{"compound": "orthorhombic ordered AlP0.25Sb0.75", "space_group": "Pmm2, #25", "system": "-1% biaxial strain parallel to (001)", "method": "r²SCAN", "harmonic mean of the directional hole effective masses [m_0]": 0.311}